compound	symmetry	case	theory	remark	result
diamond cubic Si	Fd-3m	Bi on Si's site next to interstitial F, charge 0, C3v symmetry, atom: the defect's F, with 1 Si as neighbours	r²SCAN	-	single-atom (Einstein) wavenumber (stiffest axis, with all other atoms held) 465 cm-1; single-atom (Einstein) wavenumber (middle axis, with all other atoms held) 264 cm-1; single-atom (Einstein) wavenumber (softest axis, with all other atoms held) 263 cm-1
2H-MoS2	-	substitutional C impurity at the S site (C_S), 2H polytype, at the measured lattice, charge 0, C3v symmetry, atom: the defect's C, with 3 Mo as neighbours	r²SCAN	-	single-atom (Einstein) wavenumber (stiffest axis, with all other atoms held) 605 cm-1; single-atom (Einstein) wavenumber (middle axis, with all other atoms held) 597 cm-1; single-atom (Einstein) wavenumber (softest axis, with all other atoms held) 569 cm-1
beta-Si3N4	P63/m	Al on Si's site, charge -1, Cs symmetry, atom: the defect's Al, with 4 N as neighbours	HSE06 at r2SCAN's lattice	-	single-atom (Einstein) wavenumber (stiffest axis, with all other atoms held) 539 cm-1
α-quartz SiO2	-	complex of an O self-interstitial and a substitutional Hf impurity at the Si site (O_i–Hf_Si), charge -2, C1 symmetry, atom: the defect's O, with 1 Si and 1 Hf as neighbours	RPBE at r2SCAN's lattice	-	single-atom (Einstein) wavenumber (stiffest axis, with all other atoms held) 767 cm-1
3C-SiC	-	interstitial H (H_i), 3C polytype, charge -1, Td symmetry, atom: the defect's H, with 4 Si and 6 C as neighbours	r²SCAN	-	single-atom (Einstein) wavenumber (stiffest axis, with all other atoms held) 1414 cm-1; single-atom (Einstein) wavenumber (middle axis, with all other atoms held) 1411 cm-1; single-atom (Einstein) wavenumber (softest axis, with all other atoms held) 1407 cm-1
monoclinic HfO2	P21/c	N on O's site next to Si on Hf's site, charge -1, at a 4-fold site of O, C1 symmetry, atom: the defect's Si, with 3 O and 1 N as neighbours	r²SCAN	-	single-atom (Einstein) wavenumber (stiffest axis, with all other atoms held) 603 cm-1; single-atom (Einstein) wavenumber (middle axis, with all other atoms held) 596 cm-1; single-atom (Einstein) wavenumber (softest axis, with all other atoms held) 506 cm-1
diamond-cubic Ge	-	complex of interstitial H and a substitutional Si impurity (H_i–Si_Ge), at the measured lattice, charge +1, C3v symmetry, atom: the defect's Si, with 1 H and 3 Ge as neighbours	r²SCAN	-	single-atom (Einstein) wavenumber (stiffest axis, with all other atoms held) 364 cm-1; single-atom (Einstein) wavenumber (middle axis, with all other atoms held) 364 cm-1; single-atom (Einstein) wavenumber (softest axis, with all other atoms held) 360 cm-1
zinc-blende InP	-	complex of a substitutional O impurity at the P site and a substitutional N impurity at the P site (O_P–N_P), charge 0, Cs symmetry, atom: the defect's O, with 3 In as neighbours	r²SCAN	-	single-atom (Einstein) wavenumber (stiffest axis, with all other atoms held) 385 cm-1; single-atom (Einstein) wavenumber (middle axis, with all other atoms held) 372 cm-1; single-atom (Einstein) wavenumber (softest axis, with all other atoms held) 174 cm-1
zinc-blende GaP	-	antisite P on the Ga sublattice (P_Ga), charge +2, Td symmetry, atom: the defect's P, with 4 P as neighbours	r²SCAN	further local modes may be missing	single-atom (Einstein) wavenumber (stiffest axis, with all other atoms held) 343 cm-1; single-atom (Einstein) wavenumber (middle axis, with all other atoms held) 343 cm-1; single-atom (Einstein) wavenumber (softest axis, with all other atoms held) 343 cm-1
zincite (ZnO)	-	complex of interstitial H and a substitutional Mg impurity at the Zn site (H_i–Mg_Zn), charge +1, Cs symmetry, atom: the defect's H, with 1 O as neighbours	r²SCAN	-	single-atom (Einstein) wavenumber (stiffest axis, with all other atoms held) 3587 cm-1; single-atom (Einstein) wavenumber (middle axis, with all other atoms held) 610 cm-1; single-atom (Einstein) wavenumber (softest axis, with all other atoms held) 593 cm-1
wurtzite GaN	P6_3mc	complex of interstitial H and a substitutional In impurity at the Ga site (H_i–In_Ga), charge -1, Cs symmetry, atom: the defect's H, with 2 Ga and 1 In as neighbours	r²SCAN	-	single-atom (Einstein) wavenumber (stiffest axis, with all other atoms held) 1490 cm-1; single-atom (Einstein) wavenumber (middle axis, with all other atoms held) 1346 cm-1; single-atom (Einstein) wavenumber (softest axis, with all other atoms held) 1173 cm-1